Computed values

compound	space group	theory	volume per atom [Å3/atom]
CaPb₂Te₃	I4/mmm	optB88-vdW	34